DFT results

Formula; Case; Theory; Remark; Result
the reaction CH4* → CH3* + H* on Mo/Si-terminated tetragonal MoSi2(110); -; harmonic transition-state theory on r2SCAN+rVV10//rev-vdW-DF2; the same calculation in rev-vdW-DF2 missed its lab check on barriers; "200 °C forward rate constant, log10(k/s⁻¹) 2.3; 300 °C forward rate constant, log10(k/s⁻¹) 3.9; 400 °C forward rate constant, log10(k/s⁻¹) 5.1; log10 of the reverse rate constant in s⁻¹ at 300 °C, per site at unit coverages 8.8; log10 of the reaction probability per incident gas molecule at 300 °C -7.4"
reaction Ir(C2H4)2(Cp)* → Ir(cyclo[CCHCHCHCH])(C2H4)2* + H* on Ir(111) precovered with 5.6 CO per nm²; 1.61 nm² cell; harmonic transition-state theory on optB88-vdW//rev-vdW-DF2; "the same calculation in rev-vdW-DF2 missed its lab check on clean surfaces' barriers; may be too fast, as any rise to the separated fragments isn't counted"; "200 °C forward rate constant, log10(k/s⁻¹) 9.5; 300 °C forward rate constant, log10(k/s⁻¹) 10.1; 400 °C forward rate constant, log10(k/s⁻¹) 10.6"
reaction Mo(CH2CHCH2)Cp(CO)2* + O* → MoCp(CO)2* + CH2CH(CH2)O* on Mo(321); -; harmonic transition-state theory on optB88-vdW//rev-vdW-DF2; "the same calculation in rev-vdW-DF2 missed its lab check on barriers; an adsorbate's ring lies on the surface, and has nearly left its metal; the path may rise further; the barrier may be far too high, as the path may not begin at the reactant's lowest pose; only an estimate, as no saddle converged"; "log10 of the forward reaction rate per site in s⁻¹ at unit coverages and 200 °C -4.0; log10 of the forward reaction rate per site in s⁻¹ at unit coverages and 300 °C -0.9; log10 of the forward reaction rate per site in s⁻¹ at unit coverages and 400 °C 1.2"
reaction Rh(EtCp)(cod)* → Rh(cod)* + (EtCp)* on Rh(211) precovered with 11.2 H per nm²; 1.78 nm² cell, cod: 1,5-cyclooctadiene; harmonic transition-state theory on RPBE//rev-vdW-DF2; "an adsorbate's ring lies on the surface, and has nearly left its metal; may be too fast, as any rise to the separated fragments isn't counted; the reactant is unbound in this method, so this means little"; "200 °C forward rate constant, log10(k/s⁻¹) 12.3; 300 °C forward rate constant, log10(k/s⁻¹) 12.4; 400 °C forward rate constant, log10(k/s⁻¹) 12.5"
reaction Al(hfac)Cl2* → Al(hfac)Cl* + Cl* on Al/Cu-terminated θ-CuAl2(101); hfac: hexafluoroacetylacetonate; harmonic transition-state theory on r2SCAN+rVV10//rev-vdW-DF2; "the same calculation in rev-vdW-DF2 missed its lab check on barriers; the surface itself rearranges; an earlier saddle may be higher"; "200 °C forward rate constant, log10(k/s⁻¹) 11.4; 300 °C forward rate constant, log10(k/s⁻¹) 11.6; 400 °C forward rate constant, log10(k/s⁻¹) 11.8"
the reaction TiCpCl3* → TiCl3* + (Cp)* on Al-terminated γ-TiAl(110) precovered with 5.8 C2H5 per nm²; 1.37 nm² cell; harmonic transition-state theory on r2SCAN+rVV10//rev-vdW-DF2; "the same calculation in rev-vdW-DF2 missed its lab check on clean surfaces' barriers; the surface itself rearranges; the energy of spin polarization is rev-vdW-DF2's; the layer rearranges into a higher form than its reference, and a lower one may exist; may include a further rebuilding of the surface; only an estimate, as no saddle converged; the slab's lower magnetic state isn't used; may be too fast, as any rise to the separated fragments isn't counted"; "200 °C forward rate constant, log10(k/s⁻¹) -29.7; 300 °C forward rate constant, log10(k/s⁻¹) -22.3; 400 °C forward rate constant, log10(k/s⁻¹) -17.1; log10(s_r) at 300 °C, with s_r the reactive sticking coefficient without blocking by the layer -34.6"
the reaction Si2H6* → 2 SiH3* on Ru(10-15) precovered with 2.4 Me-amd per nm²; 1.69 nm² cell, Me-amd: N,N'-dimethylacetamidinate; harmonic transition-state theory on RPBE//rev-vdW-DF2; "an adsorbate has partly split; an adsorbed state may be short-lived; it may split as it lands; the barrier may be far too high, as the path may not begin at the reactant's lowest pose; only an estimate, as no saddle converged"; "200 °C forward rate constant, log10(k/s⁻¹) 8.7; 300 °C forward rate constant, log10(k/s⁻¹) 9.4; 400 °C forward rate constant, log10(k/s⁻¹) 9.9"
reaction ZrCpCl3* + H* → ZrCl3* + CpH* on Al-terminated D023-ZrAl3(110); -; harmonic transition-state theory on optB88-vdW//rev-vdW-DF2; "the same calculation in rev-vdW-DF2 missed its lab check on barriers; only an estimate, as no saddle converged"; "log10 of the forward reaction rate per site in s⁻¹ at unit coverages and 200 °C -7.8; log10 of the forward reaction rate per site in s⁻¹ at unit coverages and 300 °C -4.3; log10 of the forward reaction rate per site in s⁻¹ at unit coverages and 400 °C -1.8; log10 of the reverse rate constant in s⁻¹ at 300 °C, per site at unit coverages 2.1"
reaction PtF6* → PtF5* + F* on Si-terminated PtSi(011) (axes b < a < c) precovered with 3.8 CH3 per nm²; 1.58 nm² cell; harmonic transition-state theory on RPBE//rev-vdW-DF2; "an adsorbed state may be short-lived; it may split as it lands; no saddle, as the path falls straight to the products; may be too fast, as any rise to the separated fragments isn't counted; further bonds break past the saddle"; "200 °C forward rate constant, log10(k/s⁻¹) 11.2; 300 °C forward rate constant, log10(k/s⁻¹) 11.5; 400 °C forward rate constant, log10(k/s⁻¹) 11.7"
elementary step SiHN(C(CH3)(NCH3))(CH3)* → H* + SiN(C(CH3)(NCH3))(CH3)* on Ni/Si-terminated NiSi(010), axis setting b < a < c; -; harmonic transition-state theory on rev-vdW-DF2; this method missed its lab check on barriers; "200 °C forward rate constant, log10(k/s⁻¹) 8.0; 300 °C forward rate constant, log10(k/s⁻¹) 9.0; 400 °C forward rate constant, log10(k/s⁻¹) 9.7; log10 of the reverse rate constant in s⁻¹ at 300 °C, per site at unit coverages 6.1"
reaction Ti(CH3)2Cp2* + H* → Ti(CH3)2(Cp)* + CpH* on Si/Ti-terminated Ti5Si3(0001); -; harmonic transition-state theory on rev-vdW-DF2; "this method missed its lab check on barriers; the program warned about an electronic state; a much lower path may exist; only an estimate, as no saddle converged"; "log10 of the forward reaction rate per site in s⁻¹ at unit coverages and 200 °C -7.1; log10 of the forward reaction rate per site in s⁻¹ at unit coverages and 300 °C -3.7; log10 of the forward reaction rate per site in s⁻¹ at unit coverages and 400 °C -1.2; log10 of the reverse rate constant in s⁻¹ at 300 °C, per site at unit coverages -13.8"
the reaction CoI2* → CoI* + I* on Co/Si-terminated CoSi2(110); -; harmonic transition-state theory on RPBE//rev-vdW-DF2; DFT didn't follow the whole path; "200 °C forward rate constant, log10(k/s⁻¹) 11.9; 300 °C forward rate constant, log10(k/s⁻¹) 12.0; 400 °C forward rate constant, log10(k/s⁻¹) 12.2; log10 of the reverse rate constant in s⁻¹ at 300 °C, per site at unit coverages 3.2"